DFT results

Task: estimate the transition-state theory on r2SCAN+rVV10 result for the reaction OctSH → C8H17S* + H* (by S-H scission; OctSH = 1-octanethiol) on bare Cu(111) (1.48 nm² cell, gas at 10 Pa) (remark: this method missed its lab check on sticking probabilities; assumes that the H is carried off).
Answer: log10 of the net rate per site in s⁻¹ at 150 °C, for this reaction in the absence of competing ones 4.3, log10 of the net rate per site in s⁻¹ at 250 °C, for this reaction in the absence of competing ones 4.3, log10 of the net rate per site in s⁻¹ at 350 °C, for this reaction in the absence of competing ones 4.2 and log10 of the net rate per site in s⁻¹ at 450 °C, for this reaction in the absence of competing ones 4.2

Q: What does PBE0-D3(BJ) on r2SCAN+rVV10 geometries give for the reaction Si-O + H2O → Si-OH + H-O of one molecule with one Si-O bond in amorphous Zn2SiO4 (at one 1.6 Å bond picked for a low transition state, with the attacked Si bonded to 4 O, and the leaving O to 1 Si and 1 Zn at an angle of 109° to the bond) (remark: the same calculation in r2SCAN+rVV10 missed its lab check on reaction energies; a learned potential made the glass; other bonds change too; the search is unsure in glasses with a metal)?
A: The ΔrE relative to the infinitely separated molecule and glass, negative if exoergic is -0.62 eV.

Q: What does r2SCAN+rVV10 give for monolayer puckered SnS (free-standing) containing P_S (remark: a lower bound, as the guest's own compounds aren't counted; not checked against measurements)?
A: The E_form (neutral), Sn-rich, P from black P is 1.18 eV and the E_form (neutral), S-rich, P from black P is 1.95 eV.

Task: estimate the rev-vdW-DF2 result for CHCHCHCCH adsorbed on Si-terminated IrSi(011) (axes b < a < c).
Answer: adsorbate net charge from Bader charge analysis -1.53 e, ΔΦ upon adsorption (1 adsorbate per 1.57 nm²) -0.28 eV and harmonic ν_max of the adsorbate 3028 cm^-1

Task: estimate the LDA on r2SCAN geometries result for 1/2[111̄](112) slip in ruthenium monosilicide (space group Pm3̄m) (remark: not checked against measurements).
Answer: γ-surface energy at the full slip vector, atoms relaxed only perpendicular to the slip plane 1908 mJ/m²

Q: What does HSE06 on r2SCAN geometries give for vacancy-assisted Ag migration in zirconium nitride (space group Fm3̄m) (N-site substitutional–vacancy pair, vacancy also on the N site) (remark: not checked against measurements; a hybrid on so coarse a k-mesh is unreliable in a metal; activation energies built on it missed their lab check)?
A: The migration energy for three-dimensional diffusion is 3.10 eV.

Task: estimate the r2SCAN+rVV10//rev-vdW-DF2 result for the reaction AlH(N(CH3)3)* → Al(N(CH3)3)* + H* on Ni(111) (remark: this method puts whole depositions too far uphill).
Answer: energy of reaction with all species adsorbed separately -0.21 eV

Task: estimate the r2SCAN+rVV10 result for the 180° domain wall on the (101̄0) plane in wurtzite Ga₀.₈₃₃B₀.₁₆₇N (zigzag inversion domain boundary (IDB*), single random configuration of 216 sites).
Answer: a (single domain) 3.080 Å and single-domain lattice parameter c 5.010 Å

Task: estimate the ωB97M-V/SMD//B3LYP-D4 result for the aqueous cleavage of the Si-O bond of Si(CH3)(OH)2-OSiH3 (a cluster model of a low-k organosilicate) by H2PO4⁻ (3 further explicit waters, etchant at 1 mol/L, associative path) (remark: this method missed its lab check).
Answer: electronic energy of the entrance-channel complex relative to the separated-reactant asymptote -55.4 kJ/mol, relative electronic energy of TS1 (Si–O bond forming, separated reactants = 0) -4.5 kJ/mol, electronic energy change on forming the intermediate adduct from the isolated reactants -13.5 kJ/mol, E_elec(TS2, Si–O breaking and H transfer) − E_elec(separated reactants) 19.1 kJ/mol and electronic energy of the post-reaction complex with respect to the separated reactants -46.4 kJ/mol

Q: What does B2GP-PLYP-D3(BJ)//ωB97X-D3(BJ) give for gaseous IrMeCl⁻ (singlet, rearranged, anion of: chloro(methyl)iridium) (remark: a ground state's spin is unsure)?
A: The singlet–triplet electronic energy gap (ET − ES) is 0.41 eV.

Task: estimate the RPBE result for B substituting for Si at the coincidence interface of tetragonal MoSi2(110) with β-Si3N4(0001) (one solute atom per 0.53 nm², with Si₃N₄ strained 3.1% and 2.8% to fit a 3:1 surface-cell match at 29.9° rotation) (remark: not checked against measurements; an idealized interface, with no sites tried inside the Si3N4; the solute relaxes over 1 Å off that site).
Answer: segregation energy at the most stable site, relative to a substitutional site in bulk MoSi₂ (negative = favorable segregation) -0.84 eV

Task: estimate the optB88-vdW//rev-vdW-DF2 result for CNH₂* dissociation into NH₂* and C* on Ru(101̄1) (remark: the same calculation in rev-vdW-DF2 missed its lab check).
Answer: reaction barrier measured from the adsorbed reactant 1.13 eV

Task: estimate the HSE06 at r2SCAN's lattice result for a vacancy of In next to interstitial H in InGaZnO4 (space group P2/m) (Ga and Zn ordered in rows, charge -2, Cs symmetry, local vibrational mode: the 3rd highest of 3, a bend or wag of H across its bond to O).
Answer: harmonic wavenumber ν̃ 843 cm^-1

Q: What does DFT (r2SCAN) give for a freestanding (100) thin film (t = 0.71 nm) of cobalt disilicide (space group Fm3̄m) (thickness 5 atomic layers, two Si-terminated surfaces, T = 300 K, I ∥ [001]) (remark: not checked against measurements)?
A: The ballistic conductance per unit width is 8.04 G₀/nm, the area-specific ballistic conductance G_bal/A is 0.879 ×10¹⁵ S/m², the ratio of ballistic conductance per cross-sectional area to that of the bulk is 1.11 and the CRTA conductivity divided by the bulk value at identical τ is 0.876.

Task: estimate the ωB97M-V//ωB97X-D3(BJ) result for the gas-phase dissociative ionization e⁻ + TiCp(OMe) → TiCp⁺ + OCH3 + 2 e⁻ (remark: not checked against measurements).
Answer: thermochemical onset at 0 K 10.40 eV

Task: estimate the hybrid DFT (HSE06) result for S-substitutional Pb in freestanding ML 2H-WS₂ (remark: a lower bound, as the guest's own compounds aren't counted; not checked against measurements).
Answer: E_f (q = 0, W-rich, μ_Pb = μ(fcc Pb)) 1.90 eV and E_f (q = 0, S-rich, μ_Pb = μ(fcc Pb)) 3.27 eV

Task: estimate the harmonic transition-state theory on r2SCAN+rVV10//rev-vdW-DF2 result for the surface reaction AlHBr* → AlH* + Br* on the Al-terminated γ-TiAl(110) surface (remark: the same calculation in rev-vdW-DF2 missed its lab check on barriers; the slab's lower magnetic state isn't used).
Answer: log10 of the forward rate constant in s⁻¹ at 200 °C 10.0, log10 of the forward rate constant in s⁻¹ at 300 °C 10.5, log10 of the forward rate constant in s⁻¹ at 400 °C 10.9 and lg(k_rev/s⁻¹) at 300 °C, site-normalised, unit coverages 11.5

Task: estimate the rev-vdW-DF2 result for CH₃(ads) → CH₂(ads) + H(ads) on RhAl(110) with mixed Al/Rh termination (remark: this method missed its lab check).
Answer: reaction barrier measured from the adsorbed reactant 0.64 eV

Q: What does r2SCAN+rVV10 give for a surface Rh atom (bonded to 9 Rh, and to C and Al of the adsorbate; 0.2 Å above the adsorbate-free surface's top heavy atom; one of 2 alike) beside intact adsorbed AlMe3 on clean Rh(111) (coverage = 1.01/nm2)?
A: The lower end of the Rh–Rh bond-length range is 2.66 Å, the upper end of the Rh–Rh bond-length range is 2.81 Å, the rhodium–carbon bond distance to the adsorbate is 2.15 Å and the rhodium–aluminum bond distance to the adsorbate is 2.47 Å.

Q: What does PBEsol ΔSCF on r2SCAN geometries give for the P_N–P_N pair in gallium nitride (charge +2, atom: Ga with 2 N at 1.85 Å, 2 P at 2.26 Å and 1 Ga at 2.71 Å, 2.3 Å from the defect) (remark: such values missed their lab check, which had only other elements)?
A: The Ga 2p BE shift vs. pristine crystal is 1.24 eV.

Task: estimate the scalar-relativistic LDA result for an isolated Kr⁰–Ba⁰ atom pair (lowest-lying state found, measured from the free-atom dissociation limit) (remark: not checked against measurements).
Answer: pair interaction energy at an interatomic distance of 2.4 Å 1.997 eV, pair interaction energy at an interatomic distance of 2.6 Å 0.912 eV, pair interaction energy at an interatomic distance of 2.8 Å 0.402 eV, pair interaction energy at an interatomic distance of 3 Å 0.171 eV, pair interaction energy at an interatomic distance of 3.25 Å 0.051 eV and pair interaction energy at an interatomic distance of 3.5 Å 0.000 eV

Task: estimate the r2SCAN on rescaled PBEsol geometries result for a freestanding (100) thin film (t = 0.52 nm) of cobalt (space group Fm3̄m) (3-atomic-layer-thick film) (remark: not checked against measurements).
Answer: formation energy per atom relative to the parent bulk crystal at 0 K 0.631 eV/atom and effective surface energy γ_eff at 0 K (excess energy per nominal area) 2.46 J m⁻²

Q: What does r2SCAN+rVV10 give for an O atom (in C5H13AlO; bonded to C and Al, and to Si of the surface) of reacted AlMe2(OiPr) (inserted into a surface Ge-Si bond) on Si₀.₅Ge₀.₅(100)-(2×1):H with one H per dimer atom (coverage = 0.82/nm2) (remark: one random arrangement of the alloy; other products may be lower)?
A: The d(O–C) is 1.50 Å, the d(O–Al) is 1.92 Å, the d(O–Si_surf) is 1.72 Å and the height relative to the topmost heavy atom of the surface before adsorption is 1.6 Å.

Q: What does DFT (r2SCAN) give for the B_Si–V_O pair in quartz (silica) (space group P3₂21) (ground-state structure at each charge state q) (remark: the pair may not be bound; not checked against measurements)?
A: The Ω_rel for q = -1 with EF at the valence-band maximum is -21.1 Å^3, the relaxation volume (charge state -1, electron reservoir at the CBM) is -36.0 Å^3, the biaxial strain coefficient of the formation energy ((001) plane, tensile strain positive) in charge state -1, Fermi energy at the valence-band maximum is 69 meV/%, the strain sensitivity of the defect formation energy under [100] uniaxial tensile stress, signed minimum over orientations (q = -1, Fermi level at VBM) is 0 meV/% and the strain coefficient of the formation energy (tension positive) for uniaxial loading along [100] with free lateral relaxation, most positive over orientations, charge -1, Fermi level at EV is 63 meV/%.

Task: estimate the ωB97X-D3(BJ) result for the pre-reaction complex of the gas-phase ligand exchange Ir(CH₂CHCH₂)(CO)₃ + AlCl₃ → IrCl(CO)₃ + Al(CH₂CHCH₂)Cl₂ (spin multiplicity 1).
Answer: scissile Ir–C bond distance 2.17 Å, iridium-carbon bond order from Mayer analysis for the bond that the reaction breaks 1.78, scissile Al–Cl bond distance 2.13 Å, aluminum-chlorine bond order from Mayer analysis for the bond that the reaction breaks 1.11, separation of the iridium and chlorine atoms between which the reaction forms a bond 3.81 Å and Mayer bond order for the iridium–chlorine bond established in the course of the reaction 0.00

Q: What does RPBE on r2SCAN geometries give for amorphous ZrB₂ with one zirconium atom removed (site average) (remark: not checked against measurements; a learned potential made the glass; sites were chosen for an easy hop of the host's atom)?
A: The E_f (vs. bulk Zr) is 3.92 eV.

Task: estimate the r2SCAN+rVV10 result for rutile TiO2 ((100) film strained 50% of the way to the lattice of WO2, space group Pnnm) (remark: not checked against measurements; its symmetry isn't settled).
Answer: O character of the VBM 0.92, Ti character of the VBM 0.08, proportion of the conduction band edge derived from titanium states 0.94 and proportion of the conduction band edge derived from oxygen states 0.06

Q: What does r2SCAN+rVV10 give for the reaction Zn (adatom) + Al (top layer) → Zn (top layer) + Al (adatom) (incorporation of an adatom) on unpassivated clean AlN(112̄0) surface (1.07 nm² surface cell) (remark: not checked against measurements)?
A: The incorporation energy (negative if favorable) is 1.93 eV.

Task: estimate the ωB97M-V/SMD//B3LYP-D4 result for the aqueous cleavage of the Si-P bond of SiH2(OH)-PH2 (a cluster model of phosphorus-doped silicon) by HF2⁻ (3 extra explicit H2O, [etchant] = 1 M, associative pathway) (remark: this method missed its lab check; rough, as its top isn't a saddle).
Answer: overall free-energy barrier ΔG‡ (25 °C, largest climb from the reactants or any earlier minimum) 49.6 kJ/mol, log10 of the pseudo-first-order Eyring rate constant per bond in s⁻¹ at 25 °C and 1 mol/L etchant 4.1 and log k2 (Eyring, per bond, k2 in M⁻¹ s⁻¹, 25 °C, infinite dilution) 4.1

Task: estimate the HSE06 + transition-state theory with a kT/h prefactor result for a Si3≡Si• dangling bond near the SiO₂/Si(001) interface (0.7 Å into the Si from interface 2, total charge +1, reaction: Si-H + H on an anion → bare Si + H2) (remark: one path at one site in one model; an end point may not be fully relaxed; this method missed its lab check).
Answer: log10(k_reverse [s⁻¹]) at 125 °C, incl. ZPE 8.6 and log10(k_reverse [s⁻¹]) at 400 °C, incl. ZPE 10.6

Task: estimate the r2SCAN+rVV10 result for a cluster of 6 Cu atoms on adsorbate-free tetragonal W₂N(001) isostructural with β-Mo₂N (no reaction with the surface) (remark: this method missed its lab check; the slab's magnetism may be an artefact; the surface is metastable, as it has a lower form; the flat form isn't level).
Answer: energy of the heaped or upright form less the flat-lying form 2.73 eV

Q: What does r2SCAN+rVV10 give for a surface Mo atom (bonded to 10 Mo, and to C and O of the adsorbate; level with the adsorbate-free surface's top heavy atom; one of 6 alike) beside the adsorbed product of the step Mo(CO)6 → Mo(CO)5* + CO* on clean Mo(110) (coverage = 0.89/nm2) (remark: the product may have lower forms)?
A: The lower end of the Mo–Mo bond-length range is 2.63 Å, the upper end of the Mo–Mo bond-length range is 3.19 Å, the molybdenum–carbon bond distance to the adsorbate is 2.34 Å and the molybdenum–oxygen bond distance to the adsorbate is 2.34 Å.